{"formula": "amorphous InGaZnO4 of low density (4.75 g/cm³)", "case": "O atom (bonded to 1 In and 2 Ga at 1.86 to 2.05 Å), defect-free, quenched sample 1", "xc": "HSE06 on r2SCAN geometries", "remark": "such values missed their lab check; a learned potential made the glass", "¹⁷O QCC (C_Q) [MHz]": 6.13}